Simulation summary

When Sn4S5Se3 (P3m1) is calculated with PBE+D3(BJ), the cell parameter a is 3.725 Å and the length of lattice vector c is 23.59 Å.
We ran PBE on a (010)-oriented film of BeNi$_{3}$Al$_{2}$ (~12 Å thick ({110} of the parent cubic lattice)) and found that its cell parameter a is 2.771 Å, its unit-cell parameter b is 4.017 Å, its average nearest-neighbor distance ⟨d$_{NN}$⟩ is 2.351 Å and its vertical distance between the top and bottom atoms is 10.19 Å.
We ran r2SCAN+rVV10 on $\mathrm{Br_{Se}}$ (site 1 of 2) in Mg$_{2}$SSe (R3m) (sublattice concentration 1/8) and found that its computed maximum gap around the Fermi energy is 3.014 eV and its computed energy separation between the highest filled and lowest empty states is 0.000 eV.
We ran r2SCAN+rVV10 on InGaSe$_{2}$ (P6$_{3}$mc) and found that its hole conductivity effective mass (directional harmonic mean) is 0.208 m_0.